Simulation summary

DFT (PBEsol) run on rock-salt ZrN, Al at the Zr position (remark: not checked against measurements) finished: trace of the relaxation volume tensor = -5.3 Å3, slope of the defect formation energy versus biaxial strain in the (001) plane (tensile positive) = 144 meV/%, formation energy change per unit tensile strain under [100] uniaxial stress = 60 meV/%